According to B3LYP-D4/C-PCM, the first intermediate of Si–O bond scission in SiF3-OSi(OH)2F (SiO2 cluster model) by aqueous HF2⁻ (3 further explicit waters, etchant at 1 mol/L, associative path; at this point: adduct) has an internuclear distance of the scissile Si–O bond to the leaving group of 1.646 angstrom.
According to B3LYP-D4/C-PCM, Si(C2H5)(OH)2–OSiH3 in aqueous solution (unreacted, with the bond to be attacked shown as a dash) has an internuclear distance of the scissile Si–O bond to the leaving group of 1.635 angstrom.
At the B3LYP-D4/C-PCM level, the first transition state in the aqueous cleavage of the Si-O bond of Si(OSi(OH)3)(OH)2-OSi(OH)3 (a cluster model of SiO2) by H3PO4 (3 further explicit waters, etchant at 1 mol/L, associative path; at this point: Si-O forms) shows an internuclear distance of the scissile Si–O bond to the leaving group of 1.630 angstrom, a modulus of the imaginary frequency ωi of 115 cm-1, a silicon–oxygen separation along the forming bond of 2.131 angstrom and a ∠(forming bond, bond to LG) of 85 deg.
According to B3LYP-D4/C-PCM, TS2 for H3PO4-assisted Si–O hydrolysis of Si(OSiH3)(OH)2-OSiH3 (SiO2 cluster model) in water (3 further explicit waters, etchant at 1 mol/L, associative path; at this point: 2 H transfers) has an internuclear distance of the scissile Si–O bond to the leaving group of 1.811 angstrom and a modulus of the imaginary frequency ωi of 610 cm-1.